Ba₂AuScO₄ in P4/mmm by r²SCAN -> bulk modulus 97 GPa
Nb₃₆OsSi₂₃ in Pmm2 by r²SCAN -> bulk modulus 204 GPa
ZnMn₂WO₆ in R3 by r²SCAN -> bulk modulus 118 GPa
Nb₃Cr₃N in Fd3̄m by r²SCAN -> bulk modulus 214 GPa
K₂Hg₃Ge₂S₈ in Aea2 by r²SCAN -> bulk modulus 20 GPa
IrS2 in Pnma by r²SCAN -> bulk modulus 138 GPa
FePdSb₆ in Pn3̄ by r²SCAN -> bulk modulus 89 GPa
AgZn₂InS₄ in I4̄ by r²SCAN+rVV10 -> bulk modulus 73 GPa
Sr₃Ga₂P₄ in C2/c by r²SCAN+rVV10 -> bulk modulus 56 GPa
Ca₅Co₃Si₄O₁₆ in P1̄ by r²SCAN -> bulk modulus 112 GPa
pavonite (AgBi₃S₅) by r²SCAN+rVV10 -> bulk modulus 50 GPa
Sr4Pd3Ge in Pmm2 by r²SCAN -> bulk modulus 38 GPa